{"compound": "RbAsF6", "space_group": "R-3", "system": "(11-20) surface, 11.4 Å film", "method": "PET-OMAD-S (machine-learned potential)", "γ_surf [J m⁻²]": 0.07}
{"compound": "FeTeSe", "space_group": "Pmn21", "system": "(100) surface, thickness t = 5.6 Å", "method": "GGA-PBE", "remark": "doubtful", "γ_surf [J m⁻²]": 0.97}